First-principles data

According to GGA-PBE, Ga₂InScO₆ [R3] has a m_e* of 0.29 m_e. At the GGA-PBE level, Ti5Nb [Pmmm] (+1.2% biaxial strain in the (010) plane) shows a V/N of 17.5 A^3/atom.